First-principles data

- bare W(110), reaction MoCl5 → MoCl4* + Cl* at a full inhibitor layer of 1,2-ethanedithiol (bound by ethanedithiol → C2H5S2* + ½ H2; 3.4 per nm²), less one molecule per cell,, 1.48 nm² cell, gas at 10 Pa: transition-state theory on r2SCAN+rVV10 (remark: not checked against measurements; an unconfirmed saddle; other bonds change too; the inhibitors move aside, over an unknown barrier; the product can fall back, so it assumes a further step that takes 1 s; with estimated vibrations) log10 of net reaction events per site per second at 250 °C, disregarding competing reactions 2.8, log10 of net reaction events per site per second at 400 °C, disregarding competing reactions 2.4, log10 of net reaction events per site per second at 550 °C, disregarding competing reactions 2.1
- pristine Ru(0001), reaction [C2H5S]* + Hf(NMe2)4 → NMe2* + [C2H5S]Hf(NMe2)3 (Hf(NMe2)4 = tetrakis(dimethylamido)hafnium) at a full inhibitor layer of diethyl disulfide (bound by Et2S2 → 2 C2H5S*; 2.5 per nm²), less one molecule per cell,, supercell area 1.57 nm², p_gas = 10 Pa: transition-state theory on r2SCAN+rVV10 (remark: not checked against measurements; an unconfirmed saddle; the separated products may be too high; with estimated vibrations) log10 of net reaction events per site per second at 150 °C, disregarding competing reactions -13.0, log10 of net reaction events per site per second at 250 °C, disregarding competing reactions -10.1, log10 of net reaction events per site per second at 350 °C, disregarding competing reactions -8.0
- amorphous Si3N4 with 4.3 NH2 and 4.3 NH per nm², reaction N-[C6H12BO2]* + HfCl4 → N-HfCl3* + [C6H12BO2]Cl at a full inhibitor layer of pinacolborane (bound by HBpin + H* → BC6H12O2* + H2; 1.7 per nm²), less one molecule per cell,, 1.16 nm² cell, gas at 10 Pa: transition-state theory on rev-vdW-DF2//r2SCAN+rVV10 (remark: not checked against measurements; its edge-sharing tetrahedra may be unusually reactive; one patch of a glass that a learned potential made; the slab has a lower form; with estimated vibrations) log10 of net reaction events per site per second at 150 °C, disregarding competing reactions -15.1, log10 of net reaction events per site per second at 250 °C, disregarding competing reactions -9.7, log10 of net reaction events per site per second at 350 °C, disregarding competing reactions -6.7
- a-HfO2 with an OH site density of 6.7 sites/nm², reaction Hf(NEtMe)4 → HfC12H32N4(H)* (in which the surface's O-H bond parts, with what it took from the surface in brackets; Hf(NEtMe)4 = tetrakis(ethylmethylamido)hafnium) at a full inhibitor layer of aniline (bound by aniline + OH* → C6H6N* + H2O; 4.2 per nm²), less one molecule per cell,, supercell area 1.19 nm², p_gas = 10 Pa: transition-state theory on ωB97M-V//r2SCAN+rVV10 (remark: not checked against measurements; crowded by its periodic images; one patch of a glass that a learned potential made; the product can fall back, so it assumes a further step that takes 1 s; with estimated vibrations) log10 of net reaction events per site per second at 150 °C, disregarding competing reactions -3.1, log10 of net reaction events per site per second at 250 °C, disregarding competing reactions -6.0, log10 of net reaction events per site per second at 350 °C, disregarding competing reactions -8.0
- amorphous Al2O3 with 7.2 F per nm², reaction Hf(NEtMe)4 → Hf(NEtMe)3* + NEtMe* (Hf(NEtMe)4 = tetrakis(ethylmethylamido)hafnium), 2.22 nm² cell, gas at 10 Pa: transition-state theory on r2SCAN+rVV10 (remark: this method missed its lab check on sticking probabilities; includes a rearrangement of the surface; one patch of a glass that a learned potential made; the slab has a lower form) log10 of net reaction events per site per second at 150 °C, disregarding competing reactions 2.2, log10 of net reaction events per site per second at 250 °C, disregarding competing reactions 3.8, log10 of net reaction events per site per second at 350 °C, disregarding competing reactions 4.0, log10 of net reaction events per site per second at 450 °C, disregarding competing reactions 4.0
- pristine Cu(100), reaction Ru(tmm)(CO)3 → Ru(tmm)(CO)2* + CO* (Ru(tmm)(CO)3 = tricarbonyl(trimethylenemethane)ruthenium) at a full inhibitor layer of butanethiol (bound by BuSH → C4H9S* + ½ H2; 5.9 per nm²), less one molecule per cell,, supercell area 1.01 nm², p_gas = 10 Pa: transition-state theory on rev-vdW-DF2//r2SCAN+rVV10 (remark: not checked against measurements; a product has no bond to the surface, and might desorb; the product can fall back, so it assumes a further step that takes 1 s; the reference layer relaxed to a lower form; with estimated vibrations) log10 of net reaction events per site per second at 150 °C, disregarding competing reactions -30.6, log10 of net reaction events per site per second at 250 °C, disregarding competing reactions -27.3, log10 of net reaction events per site per second at 350 °C, disregarding competing reactions -24.9
- amorphous SiO2 with 4.1 OH per nm², reaction O-H* + Co(iPr-amd)2 → O-Co(iPr-amd)* + HiPr-amd (Co(iPr-amd)2 = bis(N,N'-diisopropylacetamidinato)cobalt) at a full inhibitor layer of (dimethylamino)trimethylsilane (bound by SiMe3(NMe2) + H* → SiC3H9* + C2H7N; 2.8 per nm²), 1.45 nm² cell, gas at 10 Pa: transition-state theory on HSE06-D3(BJ)//r2SCAN+rVV10 (remark: not checked against measurements; a higher saddle may lie on the way; from a constrained structure, not a true saddle; one patch of a glass that a learned potential made; the slab has a lower form; the true top may be higher; with estimated vibrations) log10 of net reaction events per site per second at 150 °C, disregarding competing reactions -29.5, log10 of net reaction events per site per second at 250 °C, disregarding competing reactions -25.2, log10 of net reaction events per site per second at 350 °C, disregarding competing reactions -22.2
- pristine (100) surface of TiN, reaction Ru(cymene)(chd) → Ru(cymene)* + chd* (Ru(cymene)(chd) = (1,3-cyclohexadiene)(p-cymene)ruthenium) at a full inhibitor layer of bis(dimethylamino)dimethylsilane (bound by SiMe2(NMe2)2 → SiC4H12N* + C2H6N*; 1.1 per nm²), less one molecule per cell,, supercell area 1.78 nm², p_gas = 10 Pa: transition-state theory on optB88-vdW//r2SCAN+rVV10 (remark: not checked against measurements; with estimated vibrations) log10 of net reaction events per site per second at 150 °C, disregarding competing reactions 0.7, log10 of net reaction events per site per second at 250 °C, disregarding competing reactions 1.4, log10 of net reaction events per site per second at 350 °C, disregarding competing reactions 0.8
- Mo(110) + (2×1)-O(3-fold hollow) at θ = 1/2, reaction [C6H6N]* + HfCl4 → Cl* + [C6H6N]HfCl3* at a full inhibitor layer of aniline (bound by aniline → C6H6N* + ½ H2; 3.9 per nm²), supercell area 1.82 nm², p_gas = 10 Pa: transition-state theory on optB88-vdW//r2SCAN+rVV10 (remark: not checked against measurements; from a constrained structure, not a true saddle; the top may be a constrained point on the way into the layer; with estimated vibrations) log10 of net reaction events per site per second at 150 °C, disregarding competing reactions -9.8, log10 of net reaction events per site per second at 250 °C, disregarding competing reactions -8.4, log10 of net reaction events per site per second at 350 °C, disregarding competing reactions -9.0